{"compound": "GaN(10-10) with 1 ML of NH2 on Ga and 1 ML of H on N (1 ML = one per top-layer atom of that element)", "system": "Cl atom (bonded to Hf; accepting an H bond from N; one of 2 alike) of intact adsorbed HfCl4, adsorbed at a surface density of 1.01 × 10¹⁴ per cm²", "method": "r2SCAN ΔSCF on r2SCAN+rVV10 geometries", "remark": "not checked against measurements", "E_B(Cl 2p3/2) − E_B(Cl 2p3/2, Cl bonded to Hf in HfCl4 gas) [eV]": -3.40, "initial-state contribution to the chlorine 2p3/2 chemical shift from chlorine bonded to hafnium in HfCl4 vapour [eV]": -2.15, "final-state component ΔE_final of the Cl 2p3/2 shift from Cl bonded to Hf in HfCl4 gas [eV]": -1.25}